With transition-state theory on rev-vdW-DF2 with r2SCAN+rVV10's prefactor, we obtain for a single Mg adatom on a MoTe2 monolayer (remark: the same calculation in r2SCAN+rVV10 missed its lab check on barriers; only a scale, as the barrier is under 3 kT) a hopping rate per path in the easiest direction at 25 °C of 5.8e+11 s⁻¹, a hopping rate per path in the easiest direction at 100 °C of 8.3e+11 s⁻¹, a hopping rate per path in the easiest direction at 250 °C of 1.3e+12 s⁻¹ and a hopping rate per path in the easiest direction at 400 °C of 1.6e+12 s⁻¹. With transition-state theory on RPBE with r2SCAN+rVV10's prefactor, we obtain for a single Mn adatom on Mg(0001) (remark: the same calculation in r2SCAN+rVV10 missed its lab check on barriers; only a scale, as the barrier is under 3 kT) a hopping rate per path in the easiest direction at 25 °C of 1e+12 s⁻¹, a hopping rate per path in the easiest direction at 100 °C of 1.1e+12 s⁻¹, a hopping rate per path in the easiest direction at 250 °C of 1.2e+12 s⁻¹ and a hopping rate per path in the easiest direction at 400 °C of 1.3e+12 s⁻¹. Calculations on an Y adatom on Al(100) with transition-state theory on PBEsol with r2SCAN+rVV10's prefactor (remark: the same calculation in r2SCAN+rVV10 missed its lab check on barriers) yield a hopping rate per path in the easiest direction at 25 °C of 92000 s⁻¹, a hopping rate per path in the easiest direction at 100 °C of 2.9e+06 s⁻¹, a hopping rate per path in the easiest direction at 250 °C of 1.4e+08 s⁻¹ and a hopping rate per path in the easiest direction at 400 °C of 1.3e+09 s⁻¹. With transition-state theory on RPBE with PBEsol's prefactor, we obtain for the W monomer on Ru(0001) with a quarter of the first-layer atoms replaced by Ga (remark: not checked against measurements; the added element's arrangement is assumed) a hopping rate per path in the easiest direction at 25 °C of 9e-11 s⁻¹, a hopping rate per path in the easiest direction at 100 °C of 3e-06 s⁻¹, a hopping rate per path in the easiest direction at 250 °C of 0.43 s⁻¹ and a hopping rate per path in the easiest direction at 400 °C of 310 s⁻¹. Calculations on a Sn adatom on W(110) with transition-state theory on RPBE with r2SCAN+rVV10's prefactor (remark: the same calculation in r2SCAN+rVV10 missed its lab check on barriers) yield a hopping rate per path in the easiest direction at 25 °C of 440000 s⁻¹, a hopping rate per path in the easiest direction at 100 °C of 9.7e+06 s⁻¹, a hopping rate per path in the easiest direction at 250 °C of 3.3e+08 s⁻¹ and a hopping rate per path in the easiest direction at 400 °C of 2.3e+09 s⁻¹. With transition-state theory on r2SCAN+rVV10, we obtain for a single Sn adatom on a MoSe2 monolayer (remark: this method missed its lab check on barriers) a hopping rate per path in the easiest direction at 25 °C of 1.2e+08 s⁻¹, a hopping rate per path in the easiest direction at 100 °C of 5.7e+08 s⁻¹, a hopping rate per path in the easiest direction at 250 °C of 3.2e+09 s⁻¹ and a hopping rate per path in the easiest direction at 400 °C of 8.2e+09 s⁻¹. Calculations on a single Ta adatom on Ti(0001) under 3% of biaxial tension with transition-state theory on r2SCAN+rVV10 (remark: not checked against measurements; functionals disagree on its spin; the prefactor is assumed, and may be tenfold off; only a scale, as the barrier is under 3 kT) yield a hopping rate per path in the easiest direction at 25 °C of 1.2e+12 s⁻¹, a hopping rate per path in the easiest direction at 100 °C of 2e+12 s⁻¹, a hopping rate per path in the easiest direction at 250 °C of 4.2e+12 s⁻¹ and a hopping rate per path in the easiest direction at 400 °C of 6.7e+12 s⁻¹. Calculations on a single Ta adatom on Pd(100) with transition-state theory on PBEsol (remark: the same calculation in r2SCAN+rVV10 missed its lab check on barriers; the adatom is metastable, as it's lower once it enters or rearranges the surface) yield a hopping rate per path in the easiest direction at 25 °C of 4.2e-23 s⁻¹, a hopping rate per path in the easiest direction at 100 °C of 4.3e-16 s⁻¹, a hopping rate per path in the easiest direction at 250 °C of 4.2e-08 s⁻¹ and a hopping rate per path in the easiest direction at 400 °C of 0.0011 s⁻¹. With transition-state theory on RPBE, we obtain for an Y adatom on Fe(100) (remark: the same calculation in r2SCAN+rVV10 missed its lab check on barriers; only a scale, as the barrier is under 3 kT) a hopping rate per path in the easiest direction at 250 °C of 2.2e+11 s⁻¹ and a hopping rate per path in the easiest direction at 400 °C of 3.6e+11 s⁻¹. With transition-state theory on RPBE with r2SCAN+rVV10's prefactor, we obtain for a single Si atom adsorbed on clean TaC(100) (remark: the same calculation in r2SCAN+rVV10 missed its lab check on barriers) a hopping rate per path in the easiest direction at 25 °C of 440 s⁻¹, a hopping rate per path in the easiest direction at 100 °C of 40000 s⁻¹, a hopping rate per path in the easiest direction at 250 °C of 6.8e+06 s⁻¹ and a hopping rate per path in the easiest direction at 400 °C of 1.2e+08 s⁻¹. Calculations on one adsorbed Mn atom on a (111)-oriented Pt substrate compressed by 3% along both in-plane directions with transition-state theory on RPBE with r2SCAN+rVV10's prefactor (remark: not checked against measurements) yield a hopping rate per path in the easiest direction at 25 °C of 2e+10 s⁻¹ and a hopping rate per path in the easiest direction at 100 °C of 5.4e+10 s⁻¹. With transition-state theory on r2SCAN+rVV10, we obtain for a single O atom adsorbed on clean ZrN(100) (remark: this method missed its lab check on barriers; the program warned about an electronic state) a hopping rate per path in the easiest direction at 25 °C of 1.2e+07 s⁻¹, a hopping rate per path in the easiest direction at 100 °C of 1.4e+08 s⁻¹, a hopping rate per path in the easiest direction at 250 °C of 2.4e+09 s⁻¹ and a hopping rate per path in the easiest direction at 400 °C of 1.2e+10 s⁻¹. Calculations on one chromium atom adsorbed on the bare (001) face of β-phase Mo2N with transition-state theory on RPBE with rev-vdW-DF2's prefactor (remark: the same calculation in r2SCAN+rVV10 missed its lab check on barriers) yield a hopping rate per path in the easiest direction at 25 °C of 24000 s⁻¹, a hopping rate per path in the easiest direction at 100 °C of 990000 s⁻¹, a hopping rate per path in the easiest direction at 250 °C of 6.8e+07 s⁻¹ and a hopping rate per path in the easiest direction at 400 °C of 7e+08 s⁻¹. Calculations on a single tin adatom on the clean (100) surface of silicon with a p(2×2) buckled-dimer reconstruction with transition-state theory on r2SCAN+rVV10 (remark: this method missed its lab check on barriers; the search for paths was incomplete; assumes that the spin changes freely along the path) yield a hopping rate per path in the easiest direction at 25 °C of 73000 s⁻¹, a hopping rate per path in the easiest direction at 100 °C of 2.4e+06 s⁻¹, a hopping rate per path in the easiest direction at 250 °C of 1.2e+08 s⁻¹ and a hopping rate per path in the easiest direction at 400 °C of 1.1e+09 s⁻¹. With transition-state theory on RPBE with r2SCAN+rVV10's prefactor, we obtain for a Mg adatom on Cu(111) (remark: the same calculation in r2SCAN+rVV10 missed its lab check on barriers; only a scale, as the barrier is under 3 kT) a hopping rate per path in the easiest direction at 25 °C of 8.7e+11 s⁻¹, a hopping rate per path in the easiest direction at 100 °C of 1e+12 s⁻¹, a hopping rate per path in the easiest direction at 250 °C of 1.2e+12 s⁻¹ and a hopping rate per path in the easiest direction at 400 °C of 1.4e+12 s⁻¹. With transition-state theory on PBEsol, we obtain for an isolated Pt adatom on Rh(111) under 3% biaxial tensile strain (remark: not checked against measurements) a hopping rate per path in the easiest direction at 25 °C of 5.7e+09 s⁻¹, a hopping rate per path in the easiest direction at 100 °C of 1.8e+10 s⁻¹ and a hopping rate per path in the easiest direction at 250 °C of 6.8e+10 s⁻¹. With transition-state theory on r2SCAN+rVV10 with PBEsol's prefactor, we obtain for a Mn adatom on V(110) (remark: this method missed its lab check on barriers; functionals disagree on its spin; the slab's magnetism may be an artefact; only a scale, as the barrier is under 3 kT) a hopping rate per path in the easiest direction at 400 °C of 1.6e+11 s⁻¹. Calculations on a single H atom adsorbed on clean AlN(10-10) with transition-state theory on PBEsol with r2SCAN+rVV10's prefactor (remark: the same calculation in r2SCAN+rVV10 missed its lab check on barriers) yield a hopping rate per path in the easiest direction at 25 °C of 1.1e-10 s⁻¹, a hopping rate per path in the easiest direction at 100 °C of 5.3e-06 s⁻¹, a hopping rate per path in the easiest direction at 250 °C of 1.2 s⁻¹ and a hopping rate per path in the easiest direction at 400 °C of 1200 s⁻¹. Calculations on a single Pd atom adsorbed on a two-monolayer pseudomorphic Pd film on Mo(110) with transition-state theory on r2SCAN+rVV10 (remark: not checked against measurements; the adatom is partly embedded, or the surface buckles under it; probably depends on the cell's size; the added element's arrangement is assumed) yield a hopping rate per path in the easiest direction at 25 °C of 46000 s⁻¹, a hopping rate per path in the easiest direction at 100 °C of 1.7e+06 s⁻¹, a hopping rate per path in the easiest direction at 250 °C of 1e+08 s⁻¹ and a hopping rate per path in the easiest direction at 400 °C of 1e+09 s⁻¹. Calculations on one sodium atom adsorbed on a 1T-phase PtSe2 monolayer with transition-state theory on r2SCAN+rVV10 (remark: this method missed its lab check on barriers; may depend on the cell and k-mesh; only a scale, as the barrier is under 3 kT) yield a hopping rate per path in the easiest direction at 250 °C of 2.1e+11 s⁻¹ and a hopping rate per path in the easiest direction at 400 °C of 3.6e+11 s⁻¹. Calculations on one Cl adatom on pristine θ-TaN(0001) with Ta termination with transition-state theory on r2SCAN+rVV10 with rev-vdW-DF2's prefactor (remark: this method missed its lab check on barriers; the program warned about an electronic state; the slab's magnetism may be an artefact) yield a hopping rate per path in the easiest direction at 25 °C of 16000 s⁻¹, a hopping rate per path in the easiest direction at 100 °C of 790000 s⁻¹, a hopping rate per path in the easiest direction at 250 °C of 6.7e+07 s⁻¹ and a hopping rate per path in the easiest direction at 400 °C of 8e+08 s⁻¹. With transition-state theory on PBEsol with r2SCAN+rVV10's prefactor, we obtain for an isolated Mn adatom on Ta(110) under 3% biaxial tensile strain (remark: not checked against measurements) a hopping rate per path in the easiest direction at 25 °C of 61000 s⁻¹, a hopping rate per path in the easiest direction at 100 °C of 2.1e+06 s⁻¹, a hopping rate per path in the easiest direction at 250 °C of 1.2e+08 s⁻¹ and a hopping rate per path in the easiest direction at 400 °C of 1.1e+09 s⁻¹. Calculations on an isolated Au adatom on monolayer MoS2 under 1.5% biaxial tensile strain with transition-state theory on rev-vdW-DF2 (remark: the same calculation in r2SCAN+rVV10 missed its lab check on barriers; the prefactor is assumed, and may be tenfold off; only a scale, as the barrier is under 3 kT) yield a hopping rate per path in the easiest direction at 25 °C of 1.1e+12 s⁻¹, a hopping rate per path in the easiest direction at 100 °C of 1.9e+12 s⁻¹, a hopping rate per path in the easiest direction at 250 °C of 4e+12 s⁻¹ and a hopping rate per path in the easiest direction at 400 °C of 6.5e+12 s⁻¹. With transition-state theory on PBEsol, we obtain for one adsorbed Ni atom on a (111)-oriented Au substrate compressed by 3% along both in-plane directions (remark: not checked against measurements; the adatom is metastable, as it's lower once it enters or rearranges the surface; the prefactor is assumed, and may be tenfold off) a hopping rate per path in the easiest direction at 25 °C of 1.3e+11 s⁻¹ and a hopping rate per path in the easiest direction at 100 °C of 3.5e+11 s⁻¹.